AuFr₂Br₇ in No. 139 by r2SCAN+rVV10 → electron density-of-states effective mass 1.5 m_0, effective density of states in the conduction band at room temperature 4.6e+19 cm⁻³, energy of the next conduction band above the lowest one 0.72 eV, hole eff. mass 0.95 m_0, density of states effective mass of holes 8.7 m_0, effective density of states for holes at room temperature 6.4e+20 cm⁻³
C₁₀H₁₀BCl₃CuF₄N₂S₂ in No. 2 by r2SCAN+rVV10 → electron density-of-states effective mass 12 m_0, effective density of states in the conduction band at room temperature 1.1e+21 cm⁻³, ΔE to next CB (same spin) 1.15 eV, density of states effective mass of holes 18 m_0, effective density of states for holes at room temperature 1.9e+21 cm⁻³, VB1–VB2 splitting in the spin channel of the VBM 0.19 eV
MoTlLiO₄ in No. 8 by DFT (r2SCAN) → electron density-of-states effective mass 1.6 m_0, effective density of states in the conduction band at room temperature 5.2e+19 cm⁻³, energy of the next conduction band above the lowest one 0.15 eV, hole eff. mass 2.1 m_0, density of states effective mass of holes 4.8 m_0, effective density of states for holes at room temperature 2.6e+20 cm⁻³
Sr2H2IBr in P4mm by r2SCAN+rVV10 → electron density-of-states effective mass 0.79 m_0, effective density of states in the conduction band at room temperature 1.8e+19 cm⁻³, energy of the next conduction band above the lowest one 0.24 eV, hole eff. mass 0.79 m_0, density of states effective mass of holes 0.92 m_0, effective density of states for holes at room temperature 2.2e+19 cm⁻³
K2TeF7 in C2/c by DFT (r2SCAN) → electron density-of-states effective mass 9.9 m_0, effective density of states in the conduction band at room temperature 7.8e+20 cm⁻³, ΔE to next CB (same spin) 4.35 eV, hole eff. mass 13 m_0, density of states effective mass of holes 17 m_0, effective density of states for holes at room temperature 1.8e+21 cm⁻³
BiCa₄SbI₂ in No. 10 by r2SCAN+rVV10 → electron density-of-states effective mass 0.97 m_0, effective density of states in the conduction band at room temperature 2.4e+19 cm⁻³, energy of the next conduction band above the lowest one 0.00 eV, hole eff. mass 1.0 m_0, density of states effective mass of holes 1.2 m_0, effective density of states for holes at room temperature 3.4e+19 cm⁻³
RuTiScO₆ in No. 163 by DFT (r2SCAN) → electron density-of-states effective mass 8.3 m_0, effective density of states in the conduction band at room temperature 6e+20 cm⁻³, ΔE to next CB (same spin) 0.00 eV, hole eff. mass 8.5 m_0, density of states effective mass of holes 9.1 m_0, effective density of states for holes at room temperature 6.9e+20 cm⁻³
RbTl3In2Br6 in C2/m by r2SCAN+rVV10 → electron density-of-states effective mass 0.56 m_0, effective density of states in the conduction band at room temperature 1.1e+19 cm⁻³, energy of the next conduction band above the lowest one 0.68 eV, hole eff. mass 0.63 m_0, density of states effective mass of holes 1.1 m_0, effective density of states for holes at room temperature 3e+19 cm⁻³
Fe₂YSr₃O₈ in No. 8 by r2SCAN+U → electron density-of-states effective mass 0.88 m_0, effective density of states in the conduction band at room temperature 2.1e+19 cm⁻³, ΔE to next CB (same spin) 4.68 eV, separation between the spin-up and spin-down conduction band minima 0.74 eV, hole eff. mass 3.2 m_0, density of states effective mass of holes 2.6 m_0
C10H4Br4N2 in P-1 by r2SCAN+rVV10 → electron density-of-states effective mass 9.5 m_0, effective density of states in the conduction band at room temperature 7.3e+20 cm⁻³, energy of the next conduction band above the lowest one 0.00 eV, hole eff. mass 3.4 m_0, density of states effective mass of holes 3.1 m_0, effective density of states for holes at room temperature 1.4e+20 cm⁻³
Mo₂CeLaO₈ in No. 82 by r2SCAN+U → electron density-of-states effective mass 2.6 m_0, effective density of states in the conduction band at room temperature 1e+20 cm⁻³, ΔE to next CB (same spin) 0.01 eV, separation between the spin-up and spin-down conduction band minima 0.48 eV, hole eff. mass 31 m_0, density of states effective mass of holes 12 m_0
Sn₂Tl₂RbCl₇ in No. 44 by r2SCAN+rVV10 → electron density-of-states effective mass 3.6 m_0, effective density of states in the conduction band at room temperature 1.7e+20 cm⁻³, energy of the next conduction band above the lowest one 0.01 eV, hole eff. mass 0.64 m_0, density of states effective mass of holes 2.2 m_0, effective density of states for holes at room temperature 8.3e+19 cm⁻³
CsKPaF6 in P-31c by DFT (r2SCAN) → electron density-of-states effective mass 0.52 m_0, effective density of states in the conduction band at room temperature 9.4e+18 cm⁻³, ΔE to next CB (same spin) 0.20 eV, separation between the spin-up and spin-down conduction band minima 0.05 eV, density of states effective mass of holes 28 m_0, effective density of states for holes at room temperature 3.8e+21 cm⁻³
Mn₂Li₁₄S₉ in No. 147 by DFT (r2SCAN) → electron density-of-states effective mass 1.4 m_0, effective density of states in the conduction band at room temperature 4.1e+19 cm⁻³, ΔE to next CB (same spin) 0.08 eV, hole eff. mass 3.3 m_0, density of states effective mass of holes 6.0 m_0, effective density of states for holes at room temperature 3.7e+20 cm⁻³
dicalcium germanate in No. 14 by DFT (r2SCAN) → electron density-of-states effective mass 0.45 m_0, effective density of states in the conduction band at room temperature 7.6e+18 cm⁻³, energy of the next conduction band above the lowest one 1.33 eV, hole eff. mass 5.5 m_0, density of states effective mass of holes 9.7 m_0, effective density of states for holes at room temperature 7.6e+20 cm⁻³
Ga₂CuGeO₆ in No. 1 by DFT (r2SCAN) → electron density-of-states effective mass 5.4 m_0, effective density of states in the conduction band at room temperature 3.2e+20 cm⁻³, ΔE to next CB (same spin) 2.64 eV, separation between the spin-up and spin-down conduction band minima 1.03 eV, hole eff. mass 6.4 m_0, density of states effective mass of holes 4.7 m_0
ZnKAs in No. 187 by r2SCAN+rVV10 → electron density-of-states effective mass 0.11 m_0, effective density of states in the conduction band at room temperature 9.6e+17 cm⁻³, energy of the next conduction band above the lowest one 1.68 eV, hole eff. mass 0.41 m_0, density of states effective mass of holes 1.2 m_0, effective density of states for holes at room temperature 3.4e+19 cm⁻³
PuLiS₂ in No. 166 by DFT (r2SCAN) → electron density-of-states effective mass 18 m_0, effective density of states in the conduction band at room temperature 1.9e+21 cm⁻³, ΔE to next CB (same spin) 0.02 eV, separation between the spin-up and spin-down conduction band minima 0.99 eV, hole eff. mass 0.69 m_0, density of states effective mass of holes 0.66 m_0
Na2LiVS4 in Pmn21 by DFT (r2SCAN) → electron density-of-states effective mass 2.6 m_0, effective density of states in the conduction band at room temperature 1.1e+20 cm⁻³, energy of the next conduction band above the lowest one 0.13 eV, hole eff. mass 1.8 m_0, density of states effective mass of holes 1.9 m_0, effective density of states for holes at room temperature 6.5e+19 cm⁻³
NaGdS₂O₈ in No. 11 by DFT (r2SCAN) → electron density-of-states effective mass 40 m_0, effective density of states in the conduction band at room temperature 6.3e+21 cm⁻³, ΔE to next CB (same spin) 0.00 eV, separation between the spin-up and spin-down conduction band minima 1.52 eV, hole eff. mass 5.7 m_0, density of states effective mass of holes 9.1 m_0
ZnHfS₃O₁₂ in No. 161 by DFT (r2SCAN) → electron density-of-states effective mass 7.2 m_0, effective density of states in the conduction band at room temperature 4.8e+20 cm⁻³, energy of the next conduction band above the lowest one 0.03 eV, hole eff. mass 8.1 m_0, density of states effective mass of holes 12 m_0, effective density of states for holes at room temperature 1e+21 cm⁻³
La₂CaH₈ in No. 71 by DFT (r2SCAN) → electron density-of-states effective mass 1.4 m_0, effective density of states in the conduction band at room temperature 4.1e+19 cm⁻³, energy of the next conduction band above the lowest one 1.36 eV, hole eff. mass 0.48 m_0, density of states effective mass of holes 0.87 m_0, effective density of states for holes at room temperature 2e+19 cm⁻³
ScMo2O7F in P2/c by DFT (r2SCAN) → electron density-of-states effective mass 3.0 m_0, effective density of states in the conduction band at room temperature 1.3e+20 cm⁻³, energy of the next conduction band above the lowest one 0.12 eV, hole eff. mass 2.2 m_0, density of states effective mass of holes 4.4 m_0, effective density of states for holes at room temperature 2.3e+20 cm⁻³
BaB₂Se₄ in No. 9 by r2SCAN+rVV10 → electron density-of-states effective mass 2.2 m_0, effective density of states in the conduction band at room temperature 8e+19 cm⁻³, energy of the next conduction band above the lowest one 0.53 eV, hole eff. mass 1.8 m_0, density of states effective mass of holes 1.8 m_0, effective density of states for holes at room temperature 6.2e+19 cm⁻³
BiCdK₂H in No. 11 by r2SCAN+rVV10 → electron density-of-states effective mass 0.61 m_0, effective density of states in the conduction band at room temperature 1.2e+19 cm⁻³, energy of the next conduction band above the lowest one 0.79 eV, hole eff. mass 0.41 m_0, density of states effective mass of holes 2.8 m_0, effective density of states for holes at room temperature 1.2e+20 cm⁻³
magnesium wolframate in No. 15 by DFT (r2SCAN) → electron density-of-states effective mass 12 m_0, effective density of states in the conduction band at room temperature 1.1e+21 cm⁻³, energy of the next conduction band above the lowest one 0.29 eV, hole eff. mass 2.9 m_0, density of states effective mass of holes 5.8 m_0, effective density of states for holes at room temperature 3.5e+20 cm⁻³
Li4US4 in C2/m by DFT (r2SCAN) → electron density-of-states effective mass 8.7 m_0, effective density of states in the conduction band at room temperature 6.5e+20 cm⁻³, ΔE to next CB (same spin) 0.10 eV, hole eff. mass 2.0 m_0, density of states effective mass of holes 6.1 m_0, effective density of states for holes at room temperature 3.7e+20 cm⁻³
LiTlCuF6 in P-31c by DFT (r2SCAN) → electron density-of-states effective mass 10 m_0, effective density of states in the conduction band at room temperature 8.3e+20 cm⁻³, ΔE to next CB (same spin) 0.25 eV, hole eff. mass 11 m_0, density of states effective mass of holes 9.6 m_0, effective density of states for holes at room temperature 7.5e+20 cm⁻³
C12H10BrN3O2S in P-1 by r2SCAN+rVV10 → electron density-of-states effective mass 5.4 m_0, effective density of states in the conduction band at room temperature 3.1e+20 cm⁻³, energy of the next conduction band above the lowest one 0.02 eV, hole eff. mass 3.9 m_0, density of states effective mass of holes 5.1 m_0, effective density of states for holes at room temperature 2.9e+20 cm⁻³
PuLaK₂Se₄ in No. 10 by r2SCAN+rVV10 → electron density-of-states effective mass 7.3 m_0, effective density of states in the conduction band at room temperature 5e+20 cm⁻³, ΔE to next CB (same spin) 0.00 eV, separation between the spin-up and spin-down conduction band minima 0.83 eV, hole eff. mass 9.2 m_0, density of states effective mass of holes 3.6 m_0
AuMnTl₂Br₆ in No. 1 by r2SCAN+U+rVV10 → electron density-of-states effective mass 1.7 m_0, effective density of states in the conduction band at room temperature 5.7e+19 cm⁻³, ΔE to next CB (same spin) 2.18 eV, separation between the spin-up and spin-down conduction band minima 2.09 eV, hole eff. mass 1.5 m_0, density of states effective mass of holes 1.9 m_0
C₂₂H₁₉NOSe in No. 1 by r2SCAN+rVV10 → electron density-of-states effective mass 7.4 m_0, effective density of states in the conduction band at room temperature 5e+20 cm⁻³, energy of the next conduction band above the lowest one 0.59 eV, hole eff. mass 14 m_0, density of states effective mass of holes 9.7 m_0, effective density of states for holes at room temperature 7.6e+20 cm⁻³